Calculated properties

formula & symmetry & system & functional & remark & result \\
\hline
In2Al3As3Sb2 & Imm2 & Te substituting for Sb (next to 4 Al), 1 in 10 & PET-OMat-S (machine-learned potential) & - & substitution energy -0.33 eV \\
TiCu2 & - & (10-10) film, about 7 Å thick, with Ag for the outermost Cu & HSE06 & - & calculated band gap 0.00 eV \\
orthorhombic LaInO3 & Pnma & H substituting for O (3-fold site), 1 in 24 & r2SCAN+D3(BJ)-ATM & - & calculated widest gap near the Fermi level 3.626 eV; calculated gap between filled and empty levels 0.000 eV \\
Pd$_{3}$Ni$_{3}$AgAu$_{2}$In$_{6}$ & #146 & - & r2SCAN-L & - & density of states within about 0.4 eV of the Fermi level 0.482 states/eV per atom \\
TiMn2Ga5 & I4/mmm & (100) surface, 3.8 Å film & PBEsol+DMFT & - & largest lasting moment of a d shell in the paramagnet 3.346 μB; largest instantaneous moment of a d shell 3.533 μB \\
Sn$_{3}$TeSe$_{8}$ & - & 2D sheet & vdW-DF2 & - & electron affinity 5.86 eV \\
Bi$_{2}$Se$_{3}$O$_{10}$ & #15 & phosphorus on the bismuth site, 1-in-4 replacement & SCAN+rVV10 & - & calculated widest gap near the Fermi level 3.554 eV; calculated gap between filled and empty levels 3.554 eV \\
Sc$_{4}$RhPd$_{3}$ & #123 & (110) facet, slab thickness = 11.3 Å & r2SCAN & doubtful & density of states within about 0.2 eV of the Fermi level 0.601 states/eV per atom \\
GeSi5 & Cc & - & r2SCAN & - & lattice constant a 6.707 Å; lattice constant b 11.62 Å; lattice constant c 6.708 Å \\
Pd$_{2}$Sn$_{4}$Sb & #166 & silver on the palladium site, 1-in-8 replacement & optB88-vdW & doubtful: it includes the strain energy of another functional's geometry & substitution energy 0.92 eV \\
CoPdNi$_{2}$Si$_{4}$ & #6 & platinum on the nickel site (6-fold site), Pt doping level: 12.5% & mBEEF & - & density of states within about 0.4 eV of the Fermi level 0.259 states/eV per atom \\
TaPd & #123 & (110) facet, slab thickness = 9.8 Å & AM05 & - & density of states within about 0.2 eV of the Fermi level 0.965 states/eV per atom \\
Ti$_{3}$Ir & #225 & - & r2SCAN+rVV10 & - & density of states within about 0.4 eV of the Fermi level 1.385 states/eV per atom \\
Co$_{3}$Al & #225 & (110) facet, slab thickness = 7.9 Å & EAM (force field) & - & surface energy 2.41 J/m² \\
Sr$_{3}$In$_{4}$Ga$_{2}$ & #12 & (010) facet, slab thickness = 7.3 Å & r2SCAN & - & calculated band gap 0.00 eV \\
NaCaLuH$_{6}$ & #174 & neutral calcium on the lutetium site, supercell size: 54 atoms & optB88-vdW & - & calculated widest gap near the Fermi level 3.366 eV; calculated gap between filled and empty levels 0.000 eV \\